Computed values

formula	symmetry	functional	result
NpOBr	P4/nmm	r2SCAN+rVV10 shifted to the HSE06 gap	refractive index in the long-wavelength limit 2.22; ε$_∞$ 4.95; n at 589 nm 2.33; zero-frequency electronic birefringence Δn(0) 0.110; birefringence at a wavelength of 589 nm 0.171; constringence 11
Cs$_2$TlMn$_2$Cl$_7$	I4/mmm	r2SCAN+U+rVV10 shifted to the HSE06 gap	refractive index in the long-wavelength limit 1.80; ε$_∞$ 3.25; n at 589 nm 1.84; zero-frequency electronic birefringence Δn(0) 0.001; birefringence at a wavelength of 589 nm 0.002; constringence 35
C$_{22}$H$_{24}$N$_2$O$_6$	P-1	r2SCAN+rVV10 shifted to the HSE06 gap	refractive index in the long-wavelength limit 1.81; ε$_∞$ 3.28; n at 589 nm 1.93; zero-frequency electronic birefringence Δn(0) 0.374; birefringence at a wavelength of 589 nm 0.593; optical absorption edge at 1 μm⁻¹ (direct transitions only) 2.64 eV
KRhBeH$_6$	P312	r2SCAN shifted to the HSE06 gap	refractive index in the long-wavelength limit 1.97; ε$_∞$ 3.87; n at 589 nm 2.03; zero-frequency electronic birefringence Δn(0) 0.227; birefringence at a wavelength of 589 nm 0.269; constringence 21
KLiCa$_2$Cl$_6$	R3	r2SCAN+rVV10 shifted to the HSE06 gap	refractive index in the long-wavelength limit 1.64; ε$_∞$ 2.69; n at 589 nm 1.66; zero-frequency electronic birefringence Δn(0) 0.005; birefringence at a wavelength of 589 nm 0.005; constringence 47
platinum tribromide	R-3	r2SCAN+rVV10 shifted to the HSE06 gap	refractive index in the long-wavelength limit 2.91; ε$_∞$ 8.49; n at 589 nm 3.80; zero-frequency electronic birefringence Δn(0) 0.063; birefringence at a wavelength of 589 nm 0.497; optical absorption edge at 1 μm⁻¹ (direct transitions only) 1.77 eV
NaAgSnCl$_6$	P-31c	r2SCAN+rVV10 shifted to the HSE06 gap	refractive index in the long-wavelength limit 1.89; ε$_∞$ 3.57; n at 589 nm 1.96; zero-frequency electronic birefringence Δn(0) 0.006; birefringence at a wavelength of 589 nm 0.014; constringence 15
Gd$_2$H$_2$I$_3$Br	P3m1	r2SCAN+rVV10 shifted to the HSE06 gap	refractive index in the long-wavelength limit 2.19; ε$_∞$ 4.78; n at 589 nm 2.26; zero-frequency electronic birefringence Δn(0) 0.030; birefringence at a wavelength of 589 nm 0.038; constringence 23